First-principles data

Within PBEsol on r2SCAN geometries, the recoil ejection of N from the surface of N-modified Cu(110) (16.7 N nm⁻² added to the bare surface) (N atom 0.05 Å below the topmost atom, with 4 N-Cu bonds to the surface, recoil along the outward surface normal, 0.72 nm² cell, 0 K) (remark: the same calculation in r2SCAN missed its lab check on differences between elements' cohesive energies) is found to have a rigid dissociation energy for loss of neutral N (no atoms relaxed) of 6.45 eV.
Within LAK with a full core hole on r2SCAN geometries, an O atom (neighbours Ga at 1.84 Å (which has 4 O), Zn at 2.02 Å (4 O), In at 2.03 Å (4 O); 3.01 Å from the defect) at an O vacancy (charge 0; the missing O was bonded to 1 In and 2 Zn; nearest metals Zn at 1.7 Å, Zn at 1.7 Å, In at 2.5 Å, Ga at 3.6 Å and Zn at 3.6 Å) in a-InGaZnO4 (cooling rate 270 K/ps) (convolved with a 1 eV broadening function, energies calibrated on the observed peak of ZnO) (remark: such values missed their lab check; a learned potential made the glass) is found to have a photon energy of the 5th of 5 absorption maxima at the oxygen K edge of 545.6 eV.